Computed values

We ran HSE on Y$_{2}$CBr$_{2}$ (space group R-3m) and found that its calculated bandgap energy is 1.58 eV.
We ran r2SCAN+rVV10 on BaCa3Se4 (space group P4/mmm) and found that its calculated bandgap energy is 2.31 eV.
When C$_{12}$H$_{16}$O$_{7}$ (space group P-1) is calculated with r2SCAN+rVV10, the per-atom electron population of the occupied C(2p) states is 2.6, the DOS-weighted average of E − E$_{VBM}$ over occupied C 2p states is -5.15 eV, the per-atom electron population of the occupied H(1s) states is 0.7, the DOS-weighted average of E − E$_{VBM}$ over occupied H 1s states is -4.94 eV, the per-atom electron population of the occupied O(2p) states is 4.4 and the DOS-weighted average of E − E$_{VBM}$ over occupied O 2p states is -3.93 eV.
When YCo$_{9}$Si$_{2}$ (space group I4$_{1}$/amd) is calculated with r²SCAN, the electric field gradient V$_{zz}$ at Y is 2.32 ×10²¹ V/m², the asymmetry parameter of the electric field gradient at Y is 0.00, the electric field gradient V$_{zz}$ at Si is 2.24 ×10²¹ V/m² and the asymmetry parameter of the electric field gradient at Si is 0.44.
When Pt$_{2}$TiS$_{6}$ (space group C2/m) is calculated with r2SCAN+rVV10, the m$_{h}$* (7° from c*) is 0.88 m_0, the effective mass of holes in the b direction is 1.4 m_0 and the hole eff. mass (7° from a) is 4.2 m_0.
When CeCu2Si2 (space group I4/mmm) is calculated with r²SCAN, the mean Bader atomic volume of cerium is 19.5 Å3, the mean Bader atomic volume of copper is 13.9 Å3 and the mean Bader atomic volume of silicon is 17.3 Å3.
When Sr$_{5}$Ru$_{2}$N$_{6}$ (space group C2/c) is calculated with r²SCAN, the calculated bandgap energy is 0.00 eV.
When Na$_{2}$MoO$_{4}$ (space group Fddd) is calculated with r²SCAN, the density-of-states mass of conduction electrons is 2.4 m_0, the electron effective density of states (Nc) at 300 K is 9.4e+19 cm^-3, the spacing of the two lowest CBs is 0.17 eV, the effective mass of holes is 5.9 m_0, the effective hole mass for density of states calculations is 10 m_0 and the valence-band effective DOS at 300 K is 8.5e+20 cm^-3.
When Ti$_{2}$Zn$_{5}$Sn (space group Pbam) is calculated with r²SCAN, the DOS at E$_{F}$ is 0.41 per eV per atom.
When CuH$_{3}$IO$_{6}$·H$_{2}$O (space group P2$_{1}$2$_{1}$2$_{1}$) is calculated with r2SCAN+rVV10 shifted to the HSE06 gap, the energy at which direct absorption first reaches 1 per micrometre is 3.88 eV, the calculated absorption onset relative to the band gap is 0.02 eV, the energy at which direct absorption first reaches 10 per micrometre is 4.40 eV, the α$_{dir}$(589 nm) is 0.00 per μm and the ideal solar cell efficiency η (thickness L = 0.5 μm, direct absorption) is 0.1 %.
We ran r²SCAN on MgIn$_{12}$Sn$_{6}$ (space group R-3) and found that its average partial charge on magnesium by Bader partitioning is 1.49 e, its average partial charge on indium by Bader partitioning is 0.04 e and its average partial charge on tin by Bader partitioning is -0.32 e.
We ran r2SCAN+U on CuV2Te2O10 (space group P-1) and found that its per-atom electron population of the occupied Cu(3d) states is 9.1, its DOS-weighted average of E − E$_{VBM}$ over occupied Cu 3d states is -3.46 eV, its per-atom electron population of the occupied V(3d) states is 2.9, its DOS-weighted average of E − E$_{VBM}$ over occupied V 3d states is -3.71 eV, its per-atom electron population of the occupied Te(5s) states is 1.4 and its DOS-weighted average of E − E$_{VBM}$ over occupied Te 5s states is -8.13 eV.
We ran r²SCAN on PtCrSnO$_{6}$ (space group P4$_{2}$nm) and found that its conduction-band effective mass is 4.60 m_0.
We ran r2SCAN+U on Tl4MgNi4O12 (space group P1) and found that its per-atom electron population of the occupied Tl(6s) states is 0.8, its DOS-weighted average of E − E$_{VBM}$ over occupied Tl 6s states is -5.60 eV, its per-atom electron population of the occupied Tl(6p) states is 0.7, its DOS-weighted average of E − E$_{VBM}$ over occupied Tl 6p states is -3.51 eV, its per-atom electron population of the occupied Ni(3d) states is 8.1 and its DOS-weighted average of E − E$_{VBM}$ over occupied Ni 3d states is -3.22 eV.
We ran r²SCAN on ScFeRh$_{4}$Ga$_{2}$ (space group P4/mmm) and found that its electric field gradient V$_{zz}$ at Rh is 1.80 ×10²¹ V/m² and its asymmetry parameter of the electric field gradient at Rh is 0.39.
We ran r2SCAN+rVV10 on ordered Cs$_{0.5}$Rb$_{0.125}$K$_{0.375}$Cl (space group R-3m) and found that its minimum potassium–chlorine bond distance d$_{min}$ is 3.18 Å, its minimum rubidium–chlorine bond distance d$_{min}$ is 3.24 Å and its minimum cesium–chlorine bond distance d$_{min}$ is 3.39 Å.
When Sc$_{2}$RuZnC (space group P4/mmm) is calculated with r²SCAN, the minimum ruthenium–carbon bond distance d$_{min}$ is 1.93 Å, the minimum scandium–carbon bond distance d$_{min}$ is 2.27 Å and the minimum scandium–zinc bond distance d$_{min}$ is 2.98 Å.
When Ho$_{3}$Rh$_{9}$Sn$_{3}$Si$_{2}$ (space group P-62m) is calculated with r²SCAN, the ratio of absorption cross-section to particle volume for a small sphere suspended in water at wavelengths of 400 to 700 nm is 16 μm²/μm³ and the ratio of absorption cross-section to particle volume for a small sphere suspended in water at wavelengths of 700 to 1350 nm is 4.5 μm²/μm³.
We ran r²SCAN on Y$_{3}$Pd$_{12}$Bi (space group P4/mmm) and found that its ε$_{2}$ at 0.5 eV excluding the intraband (Drude) term is 44, its ε$_{2}$ at 0.75 eV excluding the intraband (Drude) term is 32, its ε$_{2}$ at 1 eV excluding the intraband (Drude) term is 27, its ε$_{2}$ at 1.25 eV excluding the intraband (Drude) term is 19, its ε$_{2}$ at 1.5 eV excluding the intraband (Drude) term is 19 and its ε$_{2}$ at 2 eV excluding the intraband (Drude) term is 20.
We ran r2SCAN+rVV10 on ZnIn2SnSb4 (space group I-42m) and found that its effective mass of holes in the a–b plane is 0.30 m_0 and its effective hole mass along the crystallographic c axis is 0.31 m_0.
We ran r²SCAN on ordered Sc$_{2}$Mg$_{0.5}$Zn$_{0.5}$Al (space group R-3m) and found that its magnitude of C$_{Q}$(Zn) is 2.22 MHz, its Zn NQR frequency ν$_{NQR}$ (highest line) is 0.666 MHz, its electric field gradient V$_{zz}$ at Al is 0.17 ×10²¹ V/m², its asymmetry parameter of the electric field gradient at Al is 0.00, its magnitude of C$_{Q}$(Al) is 0.598 MHz and its Al NQR frequency ν$_{NQR}$ (highest line) is 0.179 MHz.
We ran r²SCAN on BaCrS$_{2}$ (space group P4/nmm) and found that its bulk modulus B$_{0}$ is 56 GPa.
We ran r²SCAN on BaSrNF (space group R3m) and found that its density-of-states mass of conduction electrons is 0.64 m_0, its electron effective density of states (Nc) at 300 K is 1.3e+19 cm^-3, its spacing of the two lowest CBs is 1.22 eV, its effective mass of holes is 12 m_0, its effective hole mass for density of states calculations is 34 m_0 and its valence-band effective DOS at 300 K is 5e+21 cm^-3.
We ran r²SCAN on TmPdIn (space group P-62m) and found that its elastic constant C$_{11}$ is 144 GPa, its elastic constant C$_{12}$ is 87.0 GPa, its elastic constant C$_{13}$ is 84.9 GPa, its elastic constant C$_{33}$ is 113 GPa and its elastic constant C$_{44}$ is 47.5 GPa.